First-principles data

| crystal | functional | remark | substitution energy of Mo for Rh relative to bulk Mo and bulk Rh [eV] | E_seg (vs. equivalent site 4.5 Å deep, negative when this site is preferred) [eV] |
|---|---|---|---|---|
| Mo substituting for one Rh atom 2.2 Å beneath the stepped Rh(211) surface | r2SCAN+rVV10 on rescaled rev-vdW-DF2 geometries | the same calculation in rev-vdW-DF2 missed its lab check on pure metals; the slab may have a lower magnetic state | -1.19 | -0.35 |